Simulation summary

CaAlSi [P6<sub>3</sub>/mmc, no. 194]
functional: PBEsol with the coupling to phonons
γ: 4.46 mJ/(mol K²)

Sr2SiP4 [I-42d]
functional: r2SCAN+rVV10
DOS effective mass of electrons m<sub>de</sub>: 2.32 m0
minimum directional electron effective mass: 0.49 m0
electron effective mass in the heaviest direction: 1.52 m0
energy of the next band above the CBM at the same k-point, relative to the CBM: 0.55 eV
hole DOS mass: 3.43 m0
effective hole mass m<sub>h</sub>* along the direction of smallest mass: 1.11 m0

CdIn<sub>2</sub>Sn<sub>2</sub> [P-3m1, no. 164]
functional: r2SCAN+rVV10
ΔE<sub>f</sub>: 0.09 eV atom⁻¹

LiLa<sub>2</sub>Ga [Fm-3m, no. 225]
functional: r2SCAN meta-GGA
density: 5.35 g cm⁻³
E<sub>coh</sub>: 3.41 eV atom⁻¹
density of states at the Fermi energy: 0.814 per eV per atom

α-AlO(OH)
functional: HSE06 hybrid DFT
calculated VBM–CBM gap: 7.64 eV

NaOH·H<sub>2</sub>O [Cc, no. 9]
functional: r2SCAN, of the electrons alone, at long wavelengths
optical index n: 1.465
birefringence Δn: 0.061

LiPbCl3 [R3c]
functional: r2SCAN meta-GGA
total (electronic + ionic) dielectric constant: 16.9

TiNb<sub>2</sub>Ge<sub>2</sub> [P4/mbm, no. 127]
functional: r2SCAN meta-GGA
ΔE<sub>f</sub>: -0.62 eV atom⁻¹

TlPaO<sub>4</sub> [P4/nbm, no. 125]
functional: r2SCAN meta-GGA
calculated VBM–CBM gap: 2.41 eV

K2NaBN2 [C2/m]
functional: HSE06 hybrid DFT
calculated VBM–CBM gap: 2.77 eV

Al6PbSi4 [R-3c]
functional: r2SCAN meta-GGA
energy width of the hyperbolic regime: 0.00 eV
C* value in CIELAB colour space: 0.00
color coordinate L*: 93
color coordinate a*: 0.00
color coordinate b*: 0.00
minimum plasma energy over polarizations: 4.71 eV

Ba2CaNbO5(OH) [Cm]
functional: r2SCAN meta-GGA
ΔE<sub>f</sub>: -2.91 eV atom⁻¹

KAsSe2 [C2/c]
functional: r2SCAN meta-GGA
ΔE<sub>f</sub>: -0.70 eV atom⁻¹

CaICl [P3m1, no. 156]
functional: r2SCAN meta-GGA
atomic volume: 35.3 A^3/atom

Cd<sub>2</sub>OBr<sub>2</sub> [I-4m2, no. 119]
functional: r2SCAN meta-GGA
ΔE<sub>f</sub>: -1.02 eV atom⁻¹

(001) NbNiB<sub>2</sub> surface [Pnma, no. 62], NM calculation
functional: r2SCAN meta-GGA
surface formation energy: 2.87 J m⁻²